Relaxed structures from a DFT study of interstitial H at the (101) twin boundary in monoclinic HfO2

They can include metastable forms and reference structures, such as a clean host or a free molecule. Learned potentials proposed many of the starting structures, and made any amorphous part.

A periodic cell (HHf80O160, charge +1), relaxed in r2SCAN:
241
Lattice="5.1817 7.9432 0 -5.1817 7.9432 0 0 0 33.8204" pbc="T T T"
Hf -2.717 7.973 0.114
Hf 2.465 7.973 0.117
O -3.844 6.011 0.195
O 1.338 6.011 0.189
O -1.047 9.156 0.314
O 4.138 9.15 0.311
O -1.601 6.893 1.5
O 3.578 6.892 1.506
O 1.257 3.836 1.563
Hf -0.188 5.453 1.6
O 1.249 11.772 1.568
Hf -0.187 13.4 1.619
Hf 0.2 2.016 1.726
Hf 0.199 9.95 1.732
O -1.366 3.705 1.833
O -3.608 8.429 1.918
O 1.569 8.42 1.922
O -1.364 11.65 1.854
O -0.981 8.952 3.145
O 4.202 8.965 3.133
O 1.263 5.877 3.16
O 1.272 13.821 3.161
Hf -2.374 7.484 3.344
Hf 2.401 4.069 3.443
Hf 2.819 7.486 3.354
Hf 2.386 11.991 3.437
O 0.972 2.624 3.69
O -1.257 5.659 3.656
O 0.975 10.533 3.692
O -1.256 13.618 3.672
O -1.649 3.027 4.813
O -3.841 7.929 4.841
O -1.665 10.965 4.818
O 1.34 7.884 4.887
Hf -0.192 1.616 5.004
Hf -0.216 9.551 5.015
Hf 0.186 6.074 5.083
Hf 0.222 14.046 5.136
O -1.313 7.698 5.347
O 3.878 7.729 5.324
O 1.71 4.777 5.408
O 1.71 12.674 5.363
O 1.273 2.037 6.533
O -0.863 5.021 6.527
O 1.274 9.992 6.515
O -0.866 12.955 6.495
Hf -2.375 3.663 6.71
Hf -2.362 11.59 6.725
Hf -2.818 8.151 6.822
Hf 2.466 8.233 6.804
O -1.24 9.743 7.015
O 3.929 9.759 7.008
O -4.31 6.797 7.066
O 0.73 6.935 7.129
H -0.037 7.531 7.237
O 3.403 7.021 8.136
O 1.317 4.102 8.205
O -1.666 7.059 8.166
O 1.325 12.042 8.209
Hf -0.226 13.635 8.409
Hf 0.234 2.232 8.518
Hf -0.268 5.571 8.52
Hf 0.22 10.217 8.515
O -1.36 3.819 8.724
O -3.457 8.819 8.738
O 1.727 8.857 8.727
O -1.343 11.804 8.698
O -0.883 9.102 9.849
O 4.309 9.074 9.835
O -3.931 6.131 9.898
O 1.233 6.121 9.904
Hf -2.369 7.732 10.1
Hf 2.79 7.738 10.089
Hf 2.376 4.301 10.21
Hf 2.331 12.232 10.223
O 0.877 2.925 10.4
O -1.284 5.884 10.393
O 0.864 10.864 10.419
O -1.277 13.866 10.368
O -1.704 3.219 11.544
O -1.697 11.171 11.546
O -3.846 8.182 11.575
O 1.331 8.175 11.576
Hf -0.222 1.843 11.78
Hf -0.227 9.778 11.787
Hf 0.218 6.346 11.911
Hf 0.207 14.3 11.891
O 1.656 4.923 12.102
O -1.327 7.958 12.067
O 3.854 7.972 12.066
O 1.642 12.866 12.108
O 1.248 2.282 13.244
O -0.971 5.346 13.225
O 1.249 10.221 13.248
O -0.974 13.297 13.219
Hf -2.39 3.89 13.473
Hf -2.387 11.836 13.473
Hf -2.82 8.41 13.559
Hf 2.368 8.412 13.56
O -1.276 10.006 13.748
O -1.274 2.065 13.75
O -4.2 6.932 13.77
O 0.987 6.929 13.776
O -1.572 7.465 14.995
O 3.612 7.468 14.996
O 1.367 4.24 15.076
O 1.366 12.182 15.075
Hf -0.203 5.935 15.181
Hf -0.201 13.879 15.174
Hf 0.187 2.492 15.291
O -1.253 4.112 15.345
Hf 0.188 10.433 15.291
O -1.251 12.056 15.341
O -3.584 8.995 15.408
O 1.599 8.994 15.409
O -4.139 6.737 16.598
O 1.042 6.738 16.601
O -1.343 9.88 16.718
O 3.84 9.88 16.72
Hf -2.468 7.916 16.791
Hf 2.715 7.916 16.791
Hf -2.468 11.893 17.049
Hf -2.468 3.949 17.051
O -1.346 5.917 17.098
O 3.835 5.917 17.096
O 1.042 2.773 17.215
O 1.041 10.717 17.215
O 1.599 5.025 18.412
O 1.599 12.968 18.413
O -1.241 8.087 18.48
O 3.941 8.086 18.48
Hf 0.193 14.41 18.549
Hf 0.194 6.468 18.552
Hf -0.193 1.967 18.661
O -3.801 8.21 18.727
O 1.38 8.211 18.728
Hf -0.193 9.911 18.661
O -1.561 3.501 18.82
O -1.561 11.445 18.819
O 1.005 2.953 20.042
O 1.004 10.896 20.042
O -1.272 6.041 20.067
O 3.91 6.041 20.067
Hf -2.812 4.445 20.279
Hf 2.37 4.445 20.278
Hf -2.38 7.874 20.367
Hf 2.802 7.875 20.368
O -3.929 6.258 20.567
O 1.253 6.258 20.567
O -0.965 9.334 20.593
O 4.218 9.334 20.593
O -1.319 4.001 21.745
O -3.535 8.893 21.718
O 1.647 8.893 21.718
O -1.319 11.944 21.745
Hf 0.22 2.384 21.941
Hf 0.22 10.327 21.941
Hf -0.218 5.824 22.052
Hf -0.218 13.767 22.052
O 1.337 4.208 22.237
O 1.336 12.151 22.237
O -1.685 7.217 22.27
O 3.497 7.217 22.27
O -1.264 1.945 23.433
O -4.283 6.884 23.411
O 0.899 6.884 23.411
O -1.264 9.888 23.433
Hf -2.815 8.275 23.63
Hf 2.366 8.276 23.631
Hf -2.37 3.766 23.732
Hf -2.37 11.71 23.732
O 1.258 2.154 23.922
O 1.258 10.098 23.923
O -0.893 5.146 23.964
O -0.893 13.089 23.964
O 1.699 4.844 25.084
O -1.334 7.833 25.115
O 3.847 7.832 25.115
O 1.699 12.787 25.084
Hf 0.218 6.225 25.316
Hf 0.218 14.168 25.316
Hf -0.223 1.716 25.408
Hf -0.223 9.659 25.408
O -1.702 3.097 25.646
O -3.853 8.052 25.616
O 1.329 8.052 25.616
O -1.702 11.04 25.646
O 0.888 2.795 26.766
O -1.263 5.787 26.808
O 0.887 10.739 26.766
O -1.263 13.73 26.809
Hf 2.366 4.174 26.991
Hf 2.365 12.117 26.992
Hf -2.371 7.608 27.094
Hf 2.811 7.608 27.094
O 1.26 5.997 27.297
O -0.905 9.001 27.319
O 4.277 9.001 27.319
O 1.26 13.94 27.298
O -1.342 3.734 28.494
O -3.5 8.668 28.461
O 1.682 8.669 28.461
O -1.341 11.677 28.494
Hf 0.213 2.117 28.673
Hf 0.213 10.06 28.673
Hf -0.225 5.557 28.783
Hf -0.225 13.5 28.785
O 1.313 3.941 28.986
O -1.651 6.992 29.012
O 3.531 6.992 29.013
O 1.313 11.884 28.987
O -4.224 6.55 30.138
O 0.958 6.552 30.136
O -1.256 9.626 30.164
O 3.925 9.627 30.165
Hf -2.807 8.009 30.357
Hf 2.375 8.01 30.358
Hf -2.374 11.439 30.445
Hf 2.807 11.44 30.447
O -1.011 4.99 30.688
O -3.914 9.845 30.664
O 1.268 9.845 30.664
O -1.011 12.933 30.689
O 1.558 4.442 31.911
O 1.556 12.384 31.913
O -1.386 7.678 32.009
O 3.795 7.675 32.008
Hf 0.189 5.976 32.06
Hf 0.187 13.918 32.066
Hf -0.198 1.474 32.174
O -3.947 7.799 32.25
O 1.236 7.8 32.249
Hf -0.197 9.418 32.175
O -1.604 2.916 32.318
O -1.602 10.86 32.316
O -1.046 5.168 33.51
O -1.043 13.108 33.52
O -3.838 9.968 33.632
O 1.345 9.964 33.638
Hf 2.466 3.992 33.673
Hf 2.464 11.934 33.676

A periodic cell (HHf80O160, charge +1), relaxed in r2SCAN:
241
Lattice="5.1817 7.9432 0 -5.1817 7.9432 0 0 0 33.8204" pbc="T T T"
Hf -2.717 7.972 0.119
Hf 2.465 7.971 0.119
O -3.842 6.008 0.191
O 1.34 6.008 0.192
O -1.045 9.15 0.309
O 4.137 9.15 0.312
O -1.601 6.893 1.5
O 3.582 6.893 1.502
O 1.249 3.832 1.569
Hf -0.19 5.454 1.619
O 1.25 11.776 1.565
Hf -0.19 13.396 1.619
Hf 0.198 2.008 1.736
Hf 0.2 9.953 1.729
O -1.369 3.706 1.835
O -1.369 11.648 1.834
O -3.615 8.419 1.914
O 1.569 8.422 1.915
O -0.99 8.959 3.134
O 4.197 8.956 3.14
O 1.273 5.882 3.162
O 1.272 13.822 3.16
Hf -2.371 7.476 3.35
Hf 2.384 4.052 3.437
Hf 2.817 7.478 3.35
Hf 2.388 11.998 3.437
O 0.972 2.591 3.691
O -1.252 5.667 3.662
O 0.969 10.541 3.685
O -1.251 13.606 3.666
O -1.644 3.023 4.802
O -3.857 7.916 4.844
O 1.324 7.93 4.843
O -1.658 10.965 4.808
Hf -0.21 1.588 5.019
Hf -0.221 9.542 4.999
Hf 0.225 6.109 5.122
Hf 0.22 14.045 5.13
O -1.334 7.712 5.334
O 3.844 7.706 5.335
O 1.694 4.717 5.364
O 1.701 12.668 5.366
O 1.274 2.022 6.542
O -0.867 5.024 6.491
O 1.282 10.004 6.517
O -0.88 12.963 6.51
Hf -2.334 3.656 6.687
Hf -2.379 11.587 6.7
Hf -2.792 8.15 6.821
Hf 2.366 8.156 6.81
O -1.236 9.767 7.006
O 3.929 9.757 7.012
O -4.311 6.814 7.075
O 0.881 6.785 7.061
O 1.341 4.084 8.212
O -1.73 7.031 8.182
O 3.454 7.069 8.172
O 1.358 12.069 8.186
Hf -0.222 5.671 8.395
Hf 0.265 10.317 8.39
Hf -0.237 13.656 8.392
Hf 0.223 2.253 8.501
O -1.327 3.846 8.701
O 1.663 8.829 8.743
O -1.32 11.786 8.705
O -3.406 8.867 8.774
H 0.035 8.357 9.672
O -0.732 8.953 9.78
O 4.308 9.091 9.844
O -3.931 6.129 9.902
O 1.237 6.145 9.895
Hf -2.468 7.655 10.106
Hf 2.815 7.737 10.088
Hf 2.36 4.298 10.185
Hf 2.373 12.225 10.2
O 0.863 2.934 10.415
O -1.277 5.896 10.394
O 0.86 10.868 10.383
O -1.275 13.852 10.377
O -1.713 3.213 11.547
O -1.713 11.111 11.501
O -3.881 8.158 11.586
O 1.311 8.19 11.563
Hf -0.225 1.842 11.774
Hf -0.189 9.813 11.826
Hf 0.214 6.336 11.895
Hf 0.189 14.271 11.905
O -1.343 8.004 12.022
O 1.662 4.923 12.092
O 3.839 7.959 12.068
O 1.647 12.861 12.097
O 1.254 2.27 13.238
O -0.977 5.354 13.218
O -0.974 13.263 13.22
O 1.254 10.229 13.254
Hf -2.388 3.897 13.473
Hf -2.403 11.819 13.467
Hf -2.822 8.401 13.555
Hf 2.371 8.403 13.565
O -1.275 2.066 13.748
O -1.266 10.011 13.749
O -4.205 6.923 13.777
O 0.978 6.936 13.764
O -1.572 7.467 14.988
O 3.605 7.457 14.991
O 1.362 4.237 15.055
O 1.363 12.183 15.077
Hf -0.202 5.938 15.178
Hf -0.202 13.871 15.184
Hf 0.185 2.488 15.291
O -1.252 4.115 15.342
Hf 0.185 10.435 15.31
O -1.26 12.052 15.346
O -3.58 8.996 15.403
O 1.599 8.995 15.41
O -4.141 6.738 16.598
O 1.045 6.732 16.596
O -1.34 9.876 16.721
O 3.841 9.877 16.715
Hf -2.467 7.915 16.793
Hf 2.715 7.915 16.796
Hf -2.466 3.954 17.054
O -1.348 5.923 17.092
O 3.836 5.919 17.098
Hf -2.468 11.895 17.057
O 1.04 2.779 17.21
O 1.043 10.72 17.22
O 1.599 5.027 18.414
O 1.601 12.971 18.412
O -1.239 8.087 18.481
O 3.944 8.089 18.48
Hf 0.195 6.469 18.555
Hf 0.196 14.413 18.556
Hf -0.19 1.97 18.665
O -3.798 8.213 18.722
O 1.384 8.21 18.721
Hf -0.191 9.911 18.67
O -1.558 3.504 18.817
O -1.56 11.445 18.819
O 1.009 2.954 20.041
O 1.009 10.897 20.042
O -1.27 6.042 20.066
O 3.911 6.043 20.066
Hf -2.809 4.448 20.283
Hf 2.371 4.449 20.285
Hf -2.378 7.877 20.372
Hf 2.805 7.878 20.373
O -3.928 6.261 20.565
O 1.254 6.261 20.566
O -0.96 9.336 20.594
O 4.221 9.338 20.592
O -1.316 4.004 21.743
O -3.534 8.895 21.717
O 1.648 8.895 21.718
O -1.316 11.946 21.744
Hf 0.222 2.387 21.945
Hf 0.223 10.331 21.947
Hf -0.216 5.827 22.058
Hf -0.216 13.77 22.058
O 1.339 4.21 22.235
O 1.339 12.154 22.236
O -1.685 7.219 22.269
O 3.498 7.22 22.269
O -1.263 1.948 23.432
O -4.279 6.887 23.411
O 0.903 6.887 23.411
O -1.263 9.891 23.433
Hf -2.813 8.279 23.636
Hf 2.369 8.279 23.636
Hf -2.368 3.771 23.738
Hf -2.368 11.713 23.739
O 1.26 2.157 23.921
O 1.26 10.1 23.922
O -0.89 5.149 23.964
O -0.89 13.092 23.964
O 1.699 4.847 25.084
O -1.332 7.835 25.114
O 3.85 7.835 25.114
O 1.699 12.79 25.084
Hf 0.221 6.229 25.322
Hf 0.22 14.172 25.322
Hf -0.221 1.719 25.414
Hf -0.221 9.662 25.414
O -1.701 3.1 25.646
O -3.85 8.055 25.615
O 1.332 8.055 25.616
O -1.701 11.043 25.646
O 0.891 2.798 26.766
O -1.261 5.79 26.808
O 0.891 10.741 26.766
O -1.261 13.733 26.808
Hf 2.368 4.178 26.998
Hf 2.368 12.121 26.998
Hf -2.369 7.612 27.1
Hf 2.813 7.612 27.1
O 1.262 5.999 27.297
O -0.901 9.003 27.319
O 4.28 9.003 27.319
O 1.262 13.942 27.297
O -1.339 3.737 28.493
O -3.499 8.671 28.461
O 1.683 8.671 28.461
O -1.339 11.68 28.493
Hf 0.215 2.121 28.679
Hf 0.216 10.064 28.678
Hf -0.223 5.561 28.79
Hf -0.223 13.504 28.79
O 1.316 3.943 28.986
O -1.65 6.995 29.012
O 3.532 6.995 29.012
O 1.316 11.886 28.985
O -4.22 6.553 30.137
O 0.962 6.553 30.137
O -1.256 9.63 30.163
O 3.926 9.63 30.163
Hf -2.805 8.013 30.363
Hf 2.378 8.013 30.363
Hf -2.373 11.442 30.452
Hf 2.81 11.442 30.452
O -1.007 4.991 30.688
O -3.913 9.846 30.663
O 1.269 9.846 30.663
O -1.007 12.935 30.688
O 1.559 4.442 31.912
O 1.559 12.386 31.91
O -1.383 7.676 32.002
O 3.799 7.677 32.004
Hf 0.191 5.977 32.069
Hf 0.19 13.92 32.069
Hf -0.196 1.477 32.181
Hf -0.197 9.42 32.179
O -1.601 2.919 32.318
O -3.944 7.801 32.25
O 1.238 7.801 32.251
O -1.601 10.863 32.318
O -1.044 5.171 33.515
O -1.045 13.114 33.515
O -3.838 9.971 33.634
O 1.343 9.971 33.632
Hf 2.465 3.994 33.681
Hf 2.466 11.938 33.679

A periodic cell (HHf80O160, charge +1), relaxed in r2SCAN:
241
Lattice="5.1817 7.9432 0 -5.1817 7.9432 0 0 0 33.8204" pbc="T T T"
Hf -2.729 7.973 0.12
Hf 2.453 7.976 0.112
O -3.852 6.008 0.192
O 1.329 6.013 0.193
O -1.055 9.148 0.309
O 4.126 9.153 0.309
O -1.616 6.891 1.506
O 3.572 6.895 1.499
O 1.238 3.838 1.568
Hf -0.204 5.455 1.618
O 1.24 11.776 1.565
Hf -0.197 13.396 1.616
Hf 0.189 2.011 1.728
Hf 0.185 9.955 1.728
O -1.381 3.705 1.839
O -1.38 11.652 1.834
O -3.629 8.418 1.917
O 1.558 8.427 1.913
O -1.011 8.96 3.128
O 4.187 8.96 3.133
O 1.259 5.889 3.165
O 1.258 13.817 3.166
Hf 2.807 7.482 3.334
Hf 2.37 4.062 3.435
Hf -2.385 7.469 3.354
Hf 2.374 11.997 3.441
O 0.956 2.599 3.686
O -1.26 5.659 3.666
O 0.943 10.553 3.688
O -1.266 13.61 3.666
O -1.672 3.014 4.817
O 1.299 7.949 4.83
O -1.683 10.965 4.801
O -3.877 7.91 4.854
Hf -0.215 1.596 5.007
Hf -0.26 9.551 4.995
Hf 0.216 6.102 5.127
Hf 0.193 14.039 5.139
O -1.347 7.706 5.329
O 3.818 7.717 5.323
O 1.689 4.716 5.367
O 1.701 12.689 5.381
O 1.25 2.03 6.531
O -0.877 5.032 6.5
O 1.233 10.018 6.505
O -0.877 12.94 6.512
Hf -2.356 3.665 6.705
Hf 2.32 8.269 6.711
Hf -2.371 11.566 6.707
Hf -2.819 8.148 6.822
O -1.268 9.746 7.008
O 3.905 9.743 7.012
O -4.368 6.82 7.094
O 0.926 6.781 7.062
H 2.559 6.308 7.987
O 3.32 6.91 8.102
O 1.351 4.101 8.203
O -1.72 7.045 8.163
O 1.338 12.028 8.211
Hf -0.226 5.689 8.409
Hf -0.125 13.551 8.428
Hf 0.225 2.248 8.497
Hf 0.212 10.177 8.513
O -1.323 3.855 8.696
O -3.449 8.839 8.742
O 1.735 8.829 8.71
O -1.322 11.786 8.714
O 4.313 9.042 9.806
O -3.89 6.108 9.903
O 1.282 6.139 9.878
O -0.865 9.087 9.853
Hf -2.365 7.731 10.091
Hf 2.78 7.758 10.145
Hf -2.785 4.279 10.214
Hf 2.372 4.286 10.203
O -1.244 13.891 10.336
O 0.882 2.913 10.399
O -1.244 5.905 10.38
O 0.898 10.855 10.406
O -1.68 3.204 11.543
O -1.681 11.177 11.54
O -3.843 8.168 11.571
O 1.338 8.18 11.585
Hf -0.198 1.828 11.777
Hf -0.214 9.791 11.785
Hf 0.216 6.341 11.899
Hf 0.229 14.283 11.889
O 1.665 4.927 12.089
O -1.315 7.968 12.071
O 3.857 7.97 12.07
O 1.668 12.857 12.103
O 1.262 2.277 13.234
O -0.958 5.341 13.22
O -0.964 13.295 13.213
O 1.262 10.22 13.25
Hf -2.378 3.883 13.477
Hf -2.38 11.838 13.47
Hf -2.805 8.406 13.559
Hf 2.376 8.409 13.576
O -1.266 10.014 13.747
O -1.259 2.061 13.751
O -4.189 6.929 13.767
O 0.994 6.928 13.774
O -1.562 7.466 14.994
O 3.62 7.467 15
O 1.374 4.237 15.068
O 1.375 12.183 15.072
Hf -0.192 5.935 15.179
Hf -0.19 13.881 15.175
Hf 0.196 2.489 15.293
O -1.244 4.112 15.344
Hf 0.195 10.437 15.294
O -1.244 12.06 15.34
O -3.574 8.995 15.405
O 1.605 8.994 15.416
O -4.131 6.738 16.598
O 1.052 6.733 16.599
O -1.335 9.882 16.716
O 3.848 9.879 16.72
Hf -2.46 7.917 16.792
Hf 2.722 7.914 16.8
Hf -2.46 3.952 17.054
O -1.339 5.919 17.096
O 3.843 5.919 17.098
Hf -2.46 11.896 17.052
O 1.05 2.776 17.215
O 1.047 10.723 17.215
O 1.605 5.026 18.413
O 1.607 12.971 18.413
O -1.232 8.089 18.479
O 3.95 8.088 18.483
Hf 0.2 6.468 18.553
Hf 0.201 14.411 18.554
Hf -0.184 1.969 18.664
O -3.793 8.212 18.725
O 1.389 8.211 18.724
Hf -0.186 9.913 18.663
O -1.554 3.503 18.82
O -1.555 11.446 18.818
O 1.012 2.954 20.043
O 1.011 10.898 20.042
O -1.267 6.044 20.067
O 3.915 6.043 20.067
Hf -2.807 4.447 20.281
Hf 2.375 4.447 20.281
Hf -2.374 7.878 20.37
Hf 2.808 7.877 20.372
O -3.924 6.26 20.567
O 1.257 6.26 20.566
O -0.959 9.337 20.592
O 4.223 9.337 20.594
O -1.314 4.003 21.745
O -3.531 8.895 21.718
O 1.65 8.895 21.718
O -1.314 11.946 21.744
Hf 0.224 2.387 21.944
Hf 0.224 10.33 21.944
Hf -0.214 5.827 22.055
Hf -0.214 13.769 22.055
O 1.34 4.211 22.237
O 1.34 12.153 22.237
O -1.682 7.219 22.269
O 3.499 7.219 22.27
O -1.262 1.948 23.433
O -4.28 6.887 23.412
O 0.902 6.887 23.412
O -1.262 9.891 23.433
Hf -2.813 8.278 23.633
Hf 2.368 8.279 23.633
Hf -2.368 3.77 23.736
Hf -2.368 11.713 23.736
O 1.26 2.157 23.922
O 1.26 10.1 23.922
O -0.891 5.149 23.964
O -0.891 13.092 23.964
O 1.699 4.847 25.084
O -1.333 7.835 25.114
O 3.848 7.835 25.114
O 1.699 12.791 25.084
Hf 0.218 6.229 25.32
Hf 0.219 14.172 25.32
Hf -0.222 1.719 25.411
Hf -0.223 9.662 25.411
O -1.703 3.1 25.647
O -3.852 8.055 25.616
O 1.329 8.055 25.616
O -1.703 11.043 25.647
O 0.887 2.799 26.766
O -1.264 5.791 26.808
O 0.887 10.742 26.766
O -1.264 13.733 26.808
Hf 2.364 4.177 26.995
Hf 2.364 12.121 26.995
Hf -2.373 7.612 27.098
Hf 2.809 7.612 27.097
O 1.258 5.999 27.297
O -0.906 9.004 27.319
O 4.276 9.003 27.319
O 1.258 13.943 27.297
O -1.344 3.737 28.494
O -3.503 8.672 28.461
O 1.678 8.672 28.46
O -1.344 11.68 28.494
Hf 0.21 2.121 28.676
Hf 0.21 10.065 28.676
Hf -0.228 5.56 28.787
Hf -0.228 13.504 28.787
O 1.31 3.944 28.986
O -1.655 6.995 29.013
O 3.527 6.995 29.012
O 1.31 11.888 28.986
O -4.228 6.555 30.138
O 0.955 6.553 30.137
O -1.262 9.631 30.165
O 3.92 9.63 30.164
Hf -2.812 8.012 30.36
Hf 2.369 8.013 30.359
Hf 2.803 11.443 30.449
Hf -2.38 11.444 30.45
O -1.015 4.992 30.688
O -3.919 9.847 30.664
O 1.262 9.847 30.662
O -1.015 12.936 30.688
O 1.55 4.445 31.912
O 1.551 12.388 31.91
O -1.393 7.676 32.003
O 3.788 7.679 32.005
Hf 0.18 5.978 32.067
Hf 0.182 13.921 32.067
Hf -0.205 1.478 32.176
O 1.228 7.803 32.248
Hf -0.207 9.42 32.175
O -1.61 2.92 32.318
O -3.954 7.802 32.252
O -1.61 10.864 32.319
O -1.053 5.171 33.517
O -1.054 13.116 33.515
O -3.847 9.972 33.636
O 1.333 9.971 33.631
Hf 2.456 3.997 33.679
Hf 2.455 11.937 33.678

A periodic cell (HHf80O160, charge +1), relaxed in r2SCAN:
241
Lattice="5.1817 7.9432 0 -5.1817 7.9432 0 0 0 33.8204" pbc="T T T"
Hf -2.725 7.973 0.11
Hf 2.457 7.97 0.118
O -3.851 6.008 0.19
O 1.333 6.005 0.194
O 4.129 9.149 0.312
O -1.054 9.154 0.311
O -1.607 6.893 1.493
O 3.571 6.892 1.505
O 1.242 3.827 1.57
Hf -0.197 5.451 1.616
O 1.241 11.775 1.566
Hf -0.198 13.398 1.617
Hf 0.188 2.006 1.735
Hf 0.189 9.952 1.731
O -1.378 3.704 1.838
O -1.376 11.65 1.842
O -3.623 8.42 1.91
O 1.559 8.422 1.916
O -0.997 8.959 3.136
O 4.186 8.959 3.143
O 1.264 5.873 3.163
O 1.257 13.826 3.158
Hf -2.378 7.478 3.334
Hf 2.377 4.05 3.439
Hf 2.803 7.481 3.351
Hf 2.375 12.004 3.433
O 0.961 2.592 3.697
O -1.264 5.667 3.66
O 0.956 10.547 3.69
O -1.265 13.61 3.676
O -1.671 3.03 4.806
O -3.86 7.918 4.84
O 1.312 7.92 4.838
O -1.668 10.961 4.821
Hf -0.232 1.605 5.021
Hf -0.219 9.547 5.011
Hf 0.211 6.097 5.124
Hf 0.196 14.06 5.133
O -1.341 7.707 5.325
O 3.84 7.72 5.338
O 1.678 4.71 5.37
O 1.677 12.684 5.367
O -0.9 5.033 6.504
O 1.241 9.983 6.529
O -0.885 12.975 6.511
O 1.241 1.996 6.573
Hf -2.374 11.602 6.707
Hf 2.782 11.609 6.695
Hf -2.783 8.13 6.765
Hf 2.362 8.157 6.818
O -1.285 9.749 7.032
O 3.887 9.78 7.006
O -4.316 6.846 7.104
O 0.862 6.801 7.056
O 1.32 4.102 8.195
O 3.446 7.049 8.167
O -1.737 7.059 8.199
O 1.321 12.033 8.213
Hf -0.215 5.711 8.396
Hf -0.227 13.64 8.412
Hf 0.123 2.337 8.481
Hf 0.224 10.199 8.5
O -1.34 3.86 8.699
O 1.718 8.843 8.747
O -1.353 11.787 8.706
O -3.323 8.978 8.807
H -2.561 9.58 8.921
O -0.929 9.107 9.848
O 4.365 9.068 9.815
O -3.908 6.145 9.898
O 1.266 6.142 9.901
Hf 2.816 7.74 10.087
Hf 2.368 4.322 10.202
Hf -2.322 7.619 10.199
Hf 2.353 12.223 10.205
O 0.874 2.949 10.398
O -1.236 5.871 10.405
O 0.874 10.856 10.41
O -1.253 13.858 10.379
O -1.703 3.199 11.529
O -1.691 11.172 11.542
O -3.82 8.171 11.586
O 1.344 8.182 11.581
Hf -0.195 1.849 11.77
Hf -0.219 9.786 11.782
Hf 0.258 6.337 11.915
Hf 0.212 14.292 11.902
O 1.68 4.923 12.109
O -1.302 7.938 12.079
O 3.874 7.978 12.056
O 1.67 12.875 12.092
O 1.263 2.278 13.244
O -0.946 5.334 13.221
O 1.258 10.229 13.244
O -0.958 13.289 13.223
Hf -2.377 3.891 13.469
Hf -2.372 11.826 13.474
Hf -2.81 8.406 13.576
Hf 2.383 8.419 13.556
O -1.26 2.071 13.744
O -1.262 9.999 13.745
O -4.19 6.928 13.776
O 1.008 6.928 13.782
O -1.561 7.461 14.997
O 3.626 7.47 14.993
O 1.378 4.236 15.075
O 1.379 12.183 15.07
Hf -0.188 5.933 15.181
Hf -0.192 13.877 15.181
Hf 0.195 2.492 15.293
O -1.242 4.112 15.345
Hf 0.202 10.433 15.292
O -1.24 12.05 15.342
O -3.574 8.993 15.411
O 1.614 8.997 15.404
O -4.129 6.735 16.601
O 1.052 6.74 16.601
O -1.331 9.874 16.717
O 3.849 9.879 16.718
Hf -2.456 7.912 16.798
Hf 2.726 7.915 16.789
Hf -2.458 3.951 17.053
O -1.335 5.917 17.099
O 3.844 5.916 17.094
Hf -2.458 11.891 17.051
O 1.051 2.772 17.215
O 1.051 10.717 17.213
O 1.608 5.024 18.411
O 1.607 12.968 18.413
O -1.23 8.085 18.483
O 3.951 8.086 18.478
Hf 0.204 6.468 18.555
Hf 0.202 14.41 18.554
Hf -0.184 1.967 18.663
O -3.791 8.209 18.726
O 1.39 8.212 18.727
Hf -0.183 9.91 18.663
O -1.553 3.5 18.82
O -1.553 11.443 18.818
O 1.012 2.952 20.042
O 1.012 10.896 20.042
O -1.265 6.041 20.068
O 3.917 6.041 20.066
Hf -2.805 4.445 20.281
Hf 2.377 4.444 20.28
Hf -2.372 7.875 20.372
Hf 2.809 7.875 20.37
O -3.923 6.257 20.566
O 1.26 6.257 20.566
O -0.957 9.335 20.593
O 4.225 9.333 20.593
O -1.313 4 21.744
O -3.53 8.893 21.718
O 1.652 8.893 21.717
O -1.313 11.944 21.744
Hf 0.226 2.384 21.944
Hf 0.226 10.327 21.944
Hf -0.212 5.823 22.054
Hf -0.213 13.767 22.054
O 1.342 4.208 22.236
O 1.342 12.151 22.236
O -1.681 7.216 22.27
O 3.5 7.216 22.269
O -1.261 1.945 23.433
O -4.279 6.884 23.411
O 0.903 6.884 23.411
O -1.261 9.888 23.433
Hf -2.812 8.276 23.633
Hf 2.37 8.276 23.633
Hf -2.367 3.767 23.736
Hf -2.367 11.71 23.736
O 1.261 2.154 23.922
O 1.262 10.097 23.922
O -0.889 5.146 23.964
O -0.889 13.089 23.964
O 1.7 4.845 25.084
O -1.332 7.832 25.114
O 3.85 7.832 25.114
O 1.7 12.788 25.084
Hf 0.22 6.226 25.32
Hf 0.22 14.169 25.32
Hf -0.221 1.716 25.411
Hf -0.221 9.659 25.41
O -1.701 3.097 25.646
O -3.851 8.052 25.616
O 1.331 8.052 25.616
O -1.701 11.04 25.646
O 0.888 2.796 26.766
O -1.262 5.787 26.808
O 0.888 10.739 26.766
O -1.262 13.731 26.808
Hf 2.366 4.174 26.994
Hf 2.366 12.117 26.994
Hf -2.371 7.609 27.097
Hf 2.811 7.609 27.097
O 1.26 5.996 27.297
O -0.904 9 27.319
O 4.277 9 27.319
O 1.26 13.939 27.297
O -1.343 3.734 28.494
O -3.502 8.668 28.46
O 1.68 8.668 28.461
O -1.343 11.676 28.494
Hf 0.211 2.118 28.676
Hf 0.212 10.06 28.676
Hf -0.226 5.557 28.787
Hf -0.227 13.5 28.786
O 1.312 3.941 28.986
O -1.653 6.992 29.013
O 3.529 6.992 29.013
O 1.312 11.884 28.986
O -4.225 6.55 30.137
O 0.956 6.55 30.138
O -1.26 9.627 30.164
O 3.922 9.627 30.164
Hf -2.811 8.01 30.359
Hf 2.372 8.009 30.36
Hf -2.378 11.44 30.45
Hf 2.804 11.44 30.449
O -1.013 4.989 30.688
O -3.918 9.844 30.663
O 1.264 9.843 30.664
O -1.014 12.933 30.688
O 1.553 4.441 31.912
O 1.551 12.384 31.911
O -1.392 7.676 32.007
O 3.791 7.675 32.006
Hf 0.184 5.973 32.067
Hf 0.182 13.918 32.066
Hf -0.203 1.475 32.177
O -3.953 7.799 32.248
Hf -0.203 9.418 32.177
O -1.61 2.916 32.318
O 1.23 7.798 32.252
O -1.608 10.861 32.318
O -1.05 5.164 33.515
O -1.053 13.111 33.516
O -3.846 9.968 33.632
O 1.337 9.968 33.634
Hf 2.457 3.99 33.679
Hf 2.457 11.935 33.677
